DFT results

crystal	space group	case	method	remark	result
Mg2Pt5As2	P4/mmm	-	DFT (r2SCAN)	-	ΔEf -0.5 eV/atom
BaTiS4	C2/c	(001) surface, 8.3 Å film	DFT-PBEsol	-	E_vac − E_VBM 5.1 eV
monoclinic ordered BiSbAs0.5P1.5	Cm, no. 8	-	vdW-DF2	doubtful: it includes the strain energy of another functional's geometry	ΔEf 0.2 eV/atom
rhombohedral In3Te4	R-3m, no. 166	tin replacing indium (Sn_In) (site 1 of 2), 1 in every 12 substituted	HSE12	doubtful	density of electronic states g(E) within roughly 0.4 eV on either side of the Fermi level 0.170 states/eV per atom